DFT results

compound & symmetry & functional & cell length a [Å] & c [Å] & crystal density [g/cc] & average nearest-neighbour interatomic distance [Å] & minimum first-shell coordination distance d$_{min}$ of As [Å] & longest As–X distance (X = first-shell neighbor) [Å] \\
\hline
rhombohedral ordered AlAs$_{0.5}$Sb$_{0.5}$ & #160 & DFT-PBE & 4.230 & 20.77 & 3.879 & 2.542 & 2.488 & 2.555 \\